Simulation summary

At the MACE-MPA-0+D3(BJ) (machine-learned potential) level, CdAlSbSe (R3m) (-3% biaxial strain in the (0001) plane, other dimensions held) shows an E_strained − E_unstrained of 19.61 meV per atom and a mean in-plane stress σ∥ (positive = tensile) of -3.997 GPa. According to DFT-r2SCAN, Sc2In2GaN5 (C2/m) (remark: doubtful) has an average electron effective mass of 0.20 m0.